## amorphous InGaZnO4 with a low mass density of 5.24 g cm⁻³, O atom (bonded to 1 In, 1 Ga and 1 Zn at 1.82 to 2.16 Å), defect-free, quenched sample 7
HSE06 on r²SCAN geometries results
remark: such values missed their lab check; a learned potential made the glass
C_Q(¹⁷O): 4.10 MHz